crystal  system  theory  remark  result
aqueous conversion of [BiF(OH)(H2O)3]⁺ (square pyramidal, singlet) to [BiF(OH)(H2O)5]⁺ (pentagonal bipyramidal, singlet)  balanced by liquid water  ωB97M-V/SMD//B3LYP-D4 with 12 explicit outer waters and a learned potential's vibrations  not checked against measurements; unsure by about 10 kJ/mol  standard Gibbs free energy change at 25 °C 9.0 kJ/mol
aqueous reaction of OH⁻ and N(CH3)4⁺ with Si(NH2)3-NHSiH3 (a model cluster for Si3N4) that breaks the Si–N bond  3 further explicit waters, etchant at 1 mol/L, its parts already together, associative path  ωB97M-V/SMD//B3LYP-D4  this method missed its lab check; the change with temperature is unreliable; ωB97M-V's Si-N barriers are far below those from measured etch rates  Δ‡G at 80 °C (greatest increase from the reactants or any preceding local minimum) 82.8 kJ/mol; common logarithm of the transition-state theory (TST) rate per bond per second with 1 molar pre-associated etchant at 80 °C 0.6
the gas-phase dissociative electron attachment e⁻ + InMe3(OMe2) → InMe3⁻ + Me2O  -  B2GP-PLYP-D3(BJ)//ωB97X-D3(BJ)  not checked against measurements  thermodynamic threshold energy at 0 K 0.35 eV
bare Ru(0001)  C atom (bonded to H and 2 C) of intact adsorbed pyridine, coverage 0.99 per nm²  PBEsol ΔSCF on r2SCAN+rVV10 geometries  not checked against measurements  core-level C 1s binding-energy shift (relative to C bonded to H and 2 C in gaseous pyridine, 1.39 and 1.39 Å from its heavy neighbours, after adding the adsorbate-free surface's work function) -1.28 eV
NEt3 adsorbed on β-Si3N4(0001) with 6.0 NH2 and 6.0 NH per nm²  coverage 0.67 per nm², intact  r2SCAN+rVV10  -  net charge of the adsorbed species by Bader partitioning 0.00 e; vacuum level shift upon adsorption -0.16 eV
Nb(110) with 7.3 F per nm² on its terrace  etch step *NbOF2 + *F → NbOF3(g) (the Nb is an adatom, and takes F from the terrace), 1.23 nm² cell  r2SCAN+rVV10  not checked against measurements  E_rxn to the isolated products 3.33 eV; reaction energy with the products still adsorbed 0.15 eV; energy to desorb the gaseous product 3.19 eV; E(adsorbed product, lowest form found) − E(reactant state) -0.20 eV; product desorption energy from the most stable adsorption geometry found 3.54 eV
MoO((CH3)3CN) on Mo(111)  -  r2SCAN+rVV10//rev-vdW-DF2  the same calculation in rev-vdW-DF2 missed its lab check  ΔE_form, energy zero set by solid Mo and CH4, NH3, H2O and H2 gases -0.56 eV
H2O2-induced Ge–Si bond oxidation with F⁻ participation in aqueous medium for a cluster mimicking SiGe (GeH2(SiH3)-SiH3)  3 further explicit waters, etchant at 1 mol/L, its parts already together, multistep oxidation  ωB97M-V/C-PCM//B3LYP-D4  this method missed its lab check  Gibbs energy of the fourth transition state relative to the separated reactants (Ge-O forms, O-O breaks and H transfer, 25 °C) 92.0 kJ/mol; ΔG of the product complex vs. separated reactants (25 °C) -382.8 kJ/mol